First-principles data

crystal & space group & case & theory & result \\
\hline
Ti3Nb2MoB4 & P2/m & - & r2SCAN & crystal density 6.52 g/cm^3; decomposition energy (negative if stable) 22 meV/atom; cohesive energy per atom 6.44 eV per atom; Fermi-level density of states 0.52 per eV per atom \\
orthorhombic perovskite TbCoO3 & - & - & r²SCAN+rVV10 & enthalpy of formation -2.7 eV per atom \\
orthorhombic CsCdAuS2 & Cmme & - & r²SCAN+rVV10 & enthalpy of formation -0.9 eV per atom \\
monoclinic Nb12WO33 & C2 & N_O defect & the study of a defect (r²SCAN, along one configuration coordinate) & defect Huang-Rhys factor S 17.6; room-temperature spectral width of the acceptor emission 0.708 eV \\